Q: What does GGA-PBEsol give for Ba₂GaTaO₆ [Fm3̄m]?
A: The Debye temperature from elastic constants is 476.7 K.

Q: What does GGA-PBE give for CdHgZnS₃ [P3m1]?
A: The Debye temperature from elastic constants is 220.6 K.

Experimentally, HgTe (F-43m) has a Debye temperature of 138 K.
Q: What does PET-MAD-S 1.6 (machine-learned potential) give for rock salt HgTe [Fm3̄m]?
A: The Debye temperature from elastic constants is 153.7 K.

In the lab, Si (diamond, Fd-3m) shows a Debye temperature of 647 K (0 K).
Q: What does RPBE give for open-framework Si (Si24) (remark: doubtful)?
A: The Debye temperature from elastic constants is 558.9 K.